Calculated properties

- WRu3O8 (R-3, no. 148), (0001) in-plane biaxial strain of +0.8%: PET-OMAD-S (machine-learned potential) energy relative to the unstrained cell 1.988 meV/atom, mean in-plane stress, positive in tension 4.066 GPa
- W2GaLiO8 (P2/c, no. 13), +1.5% shear, axes [001] and [010]: DFT (PBEsol) energy relative to the unstrained cell 0.589 meV/atom, shear stress 1.185 GPa
- AlIn4N5 (C2/m, no. 12), (001) in-plane biaxial strain of +1%: MACE-MPA-0+D3(BJ) (machine-learned potential) energy relative to the unstrained cell 2.621 meV/atom, mean in-plane stress, positive in tension 3.484 GPa
- Ga3PSb2 (P3m1), +3% uniaxial strain along [11-20], other dimensions held: PET-OMAD-S (machine-learned potential) energy relative to the unstrained cell 6.539 meV/atom, uniaxial stress, positive in tension 2.697 GPa
- SnAgF6 (P-1, no. 2), (001) in-plane biaxial strain of +1.5%: SevenNet-l3i5 (machine-learned potential) (remark: doubtful: it relaxed to a cell whose proportions differ from the given one's by over 8%) energy relative to the unstrained cell 0.276 meV/atom, mean in-plane stress, positive in tension 0.172 GPa
- orthorhombic barium titanium oxide, (001) in-plane biaxial strain of -2.4%: PET-MAD-S 1.6 (machine-learned potential) energy relative to the unstrained cell 16.41 meV/atom, mean in-plane stress, positive in tension -8.836 GPa
- NiTi3Si4 (Pm, no. 6), (001) biaxial strain, ε∥ = +2%, ε⊥ = 0: PET-MAD-S 1.6 (machine-learned potential) energy relative to the unstrained cell 11.88 meV/atom, mean in-plane stress, positive in tension 6.380 GPa
- Ni2CoIrSi4 (Pm, no. 6), (001) in-plane biaxial strain of +3%: GFN1-xTB (tight binding) (remark: doubtful: it relaxed to a cell whose proportions differ from the given one's by over 8%) energy relative to the unstrained cell 14.24 meV/atom, mean in-plane stress, positive in tension 5.192 GPa